Computed values

the aqueous cleavage of the Si-Si bond of SiH2-SiH2 in the ring SiH2(SiH2)3 (a cluster model of amorphous silicon) by OH⁻, 3 further explicit waters, etchant at 1 mol/L, direct path with no adduct by ωB97M-V/C-PCM//B3LYP-D4 (remark: this method missed its lab check) → Gibbs energy change ΔG for forming the prereaction complex from the separated reactants at 25 °C 26.0 kJ mol⁻¹, Gibbs free energy change from the isolated reactants to the first transition state, where the silicon–oxygen bond forms and the silicon–silicon bond breaks, at 25 °C 49.9 kJ mol⁻¹, ΔG(separated reactants → intermediate) at 25 °C, with the bond cleaved and a new substituent on the central atom -32.4 kJ mol⁻¹, TS2 free energy referenced to the free reactants (H-transfer step, T = 25 °C) -16.6 kJ mol⁻¹, Gibbs energy ΔG of the post-reactive complex relative to the reactants at infinite separation (25 °C) -122.0 kJ mol⁻¹
Cu2O(100) surface bearing 5.6 bridging OH groups per nm², representing the native oxide of copper, reaction O-H* + MoOF4 → O-MoOF3* + HF, 1.43 nm² surface unit cell, gas-phase pressure of 10 Pa by transition-state theory on HSE06-D3(BJ)//r2SCAN+rVV10 (remark: r2SCAN+rVV10 missed its lab check on sticking probabilities; a lower path may exist; an electron probably moves on adsorption; its electronic state is in doubt) → Arrhenius Ea of the reaction from the adsorbed state at 250 °C 0.60 eV, log10 k_fwd (k_fwd in s⁻¹, adsorbed reactant) at 250 °C 7.3
amorphous indium gallium zinc oxide with an atomic ratio of In:Ga:Zn = 1:3:2, Zn atom (neighbours O at 2.01, 2.04, 2.05, 2.19 and 2.33 Å; nearest metal Zn at 2.93 Å; 2.93 Å from the defect) at interstitial H (charge +1; as a hydroxyl; nearest metals Ga at 2.4 Å, Zn at 2.5 Å, Zn at 2.8 Å, Zn at 2.9 Å and Zn at 2.9 Å) by r²SCAN (remark: such values missed their lab check; a learned potential made the glass) → ⁶⁷Zn C_Q 26.3 MHz, η (EFG) 0.62
Al + Xe system (two neutral atoms in free space), lowest of the calculated electronic states by scalar-relativistic r2SCAN → highest occupied orbital eigenvalue εH at 0.6 Å -2.48 eV, highest occupied orbital eigenvalue εH at 0.7 Å -3.03 eV, highest occupied orbital eigenvalue εH at 0.8 Å -3.07 eV, highest occupied orbital eigenvalue εH at 0.9 Å -2.98 eV, highest occupied orbital eigenvalue εH at 1 Å -2.84 eV, highest occupied orbital eigenvalue εH at 1.1 Å -2.71 eV
an O vacancy in amorphous In-Zn oxide (In:Zn = 2:1), 168-atom sample no. 8, Fermi level at the conduction band minimum, against ½O2 by HSE06 (remark: a learned potential made the glass; not checked against measurements) → lowest defect formation energy over all sites, charge state +2 1.09 eV, lowest defect formation energy over all sites, charge state 0 2.55 eV
reaction [TiO(OH)4]²⁻ + H3PO4 ⇌ [Ti(PO4)(OH)3(H2O)]²⁻ + H2O in aqueous solution, ligand, in any protonation state: phosphate by r2SCAN-D4/SMD//B3LYP-D4 with 12 explicit outer waters (remark: not checked against measurements, and ωB97M-V/SMD's mean absolute error on binding constants is 1.8 log units) → log_10 K (25 °C) 10.3
CHCHCHCHCH_ads → CHCHCHCCH_ads + H_ads on silicon-terminated NbSi2(10-12) by RPBE//rev-vdW-DF2 (remark: not checked against measurements) → surface reaction energy ΔE, each adsorbate in its own cell -0.39 eV
short-circuited Al(111)/ZrO2(111)/Al(111) capacitor with the film in the ferroelectric Pca2_1 phase, 6 cation layers thick, fcc Al strained to match the film, abrupt interfaces, single domain, polarization referenced to cubic fluorite by PBEsol with a finer k-mesh on r2SCAN+rVV10 geometries (remark: the same calculation in r2SCAN+rVV10 missed its lab check; includes any change in the interface's bonding) → electron barrier change ΔΦn upon polarization switching (away from the electrode minus toward it) -0.11 eV
tetragonal (P42/nmc) Hf0.5Zr0.5O2 doped with La on 6.25% of the cation sites, with compensating vacancies on 1.56% and uncompensated vacancies on 1.56% of the O sites, 0 GPa, Hf15Zr15La2O62 quasirandom supercell, single configuration by LDA (remark: not checked against measurements; the tetragonal cell is distorted, and is tetragonal only on average; the cell is held, and may deform if free) → direction-averaged optical permittivity 5.60
the reaction cyclo[C(C(C)(CH2))CHCHCCHCH]* → cyclo[C(C(C)(CH))CHCHCCHCH]* + H* on Ru(10-11) by optB88-vdW//rev-vdW-DF2 (remark: not checked against measurements) → surface reaction energy ΔE, each adsorbate in its own cell 0.07 eV
amorphous InGaZnO4, O atom (bonded to 3 In and 1 Zn; 2.43 Å from the defect) at an O vacancy (charge 0; the missing O was bonded to 1 In and 3 Zn; nearest metals In at 1.5 Å, Zn at 2.0 Å, Zn at 2.1 Å, Zn at 2.2 Å and Ga at 3.9 Å) by r²SCAN (remark: such values missed their lab check; a learned potential made the glass) → nuclear quadrupole coupling constant C_Q of ¹⁷O -2.35 MHz, η (EFG) 0.67
H_i defect in amorphous In-Ga-Zn oxide, cation ratio In:Ga:Zn = 1:2:1, simulation cell of 171 atoms, sample ID 5 by HISS + transition-state theory with r2SCAN prefactors (remark: a learned potential made the glass; the activation energy is too high, to judge by measurements) → Arrhenius Ea of defect diffusivity D, charge +1, 100–400 °C 1.24 eV, log10 of the pre-exponential factor of the diffusion coefficient in cm²/s, q = +1, from 100 to 400 °C -1.7